[HISS] Ba3MoO6 (C2/m): calculated minimum direct energy gap = 4.399 eV, harmonic mean of the directional hole effective masses = 1.672 m_e
[optPBE-vdW] Sc-Pt-Ga compound ScPt3Ga3 (R-3, rhombohedral), (10-11) face, 11.0 Å film: near-Fermi-level density of states (DOS, window half-width ≈ 0.2 eV) = 0.401 states/eV per atom
[DFT-LDA] NbMo2Se6 (Cm), sheet, 2 layers: near-Fermi-level density of states (DOS, window half-width ≈ 0.2 eV) = 0.483 states/eV per atom
[HISS] Nb-W-Fe compound Nb14WFe (P4/mmm, tetragonal): near-Fermi-level density of states (DOS, window half-width ≈ 0.4 eV) = 0.926 states/eV per atom
[HSE06 hybrid DFT] Mg6S5Se (C2/m): volume per atom = 18.0 A^3/atom
[r2SCAN meta-GGA] Al11InP2Sb10 (Amm2, orthorhombic): average electron effective mass = 0.23 m_e
[r2SCAN meta-GGA] BiAs3Se6(100) slab (P21/m, monoclinic), 21.9 Å film (remark: doubtful: it includes the strain energy of another functional's geometry): surface formation energy = 0.20 J/m^2
[r2SCAN meta-GGA] Al3PAs2 (C2, monoclinic): harmonic mean of the directional hole effective masses = 0.298 m_e
[DFT (PBEsol)] silver zinc zirconium selenide Ag2ZnZrSe4 (Fmm2, orthorhombic): volume per atom = 25.5 A^3/atom
[r2SCAN meta-GGA] HfZr2Se2Te4 (Cm, monoclinic), two-dimensional structure, 1 layer (remark: doubtful: the gap is so narrow that the bands may be crossed or inverted): calculated band-gap energy = 0.05 eV
[DFT-LDA] Sc-Ag-Zn compound Sc4AgZn (P4/mmm, tetragonal), Al replacing Zn (Al_Zn), 1 in 4 (remark: doubtful: it includes the strain energy of another functional's geometry): substitutional energy = -0.20 eV
[r2SCAN meta-GGA] Sn3Ge2 (C2): lattice constant a = 6.216 angstrom, unit cell dimension b = 31.16 angstrom, c-axis lattice parameter = 4.395 angstrom
[MS0] Hf5ZrC3N3 (Amm2), neutral C vacancy (next to 6 Hf), 24-atom cell: near-Fermi-level density of states (DOS, window half-width ≈ 0.4 eV) = 0.253 states/eV per atom
[PET-OMAD-S (machine-learned potential)] La-In-Al compound La14InAl (P4/mmm, tetragonal), neutral In self-interstitial (In_i), 32-atom cell, from the pure elements: E_form = -0.66 eV
[BLYP] Zr6N5O (C2/m): calculated band-gap energy = 0.00 eV
[vdW-DF2] Zr-Au-Zn compound ZrAuZn4 (P6/mmm, hexagonal), neutral Zn-on-Zr antisite (Zn_Zr), 36-atom cell: near-Fermi-level density of states (DOS, window half-width ≈ 0.4 eV) = 0.355 states/eV per atom
[DFT-LDA] zirconium titanium molybdenum nitride Zr2Ti4MoN7 (C2/m, monoclinic), (100) face, 9.6 Å film: work function φ = 3.39 eV
[HSE06 hybrid DFT] barium calcium magnesium selenide BaCa2MgSe4 (Cmcm, orthorhombic): calculated width of the largest electronic gap close to E_F = 2.779 eV, calculated energy gap between occupied and unoccupied states = 2.779 eV
[HSE06 hybrid DFT] Ba-Ag-Ga compound Ba4Ag3Ga (Pmm2, orthorhombic), neutral vacant Ba site (Va_Ba) (next to 6 Ag and 1 Ga), 32-atom cell: near-Fermi-level density of states (DOS, window half-width ≈ 0.4 eV) = 0.637 states/eV per atom
[DFT (PBEsol)] Hf-Mn-Al compound HfMn2Al4 (I4/mmm, tetragonal): volume per atom = 14.7 A^3/atom
[r2SCAN meta-GGA] rubidium scandium sulfide RbScS2 (R-3m, rhombohedral), (11-20) face, 7.6 Å film: calculated minimum direct energy gap = 2.514 eV
[r2SCAN meta-GGA] potassium lanthanum titanium oxide KLaTi2O6 (Imm2, orthorhombic), neutral vacant La site (Va_La), 40-atom cell: calculated width of the largest electronic gap close to E_F = 2.069 eV, calculated energy gap between occupied and unoccupied states = 0.000 eV
[r2SCAN meta-GGA] Ta-Mo compound TaMo5 (C2/m, monoclinic): elastic Debye temperature θ_D = 427.4 K
[BLYP] CoPd4Al5 (P4/mmm): net magnetization = 0.04 μB per atom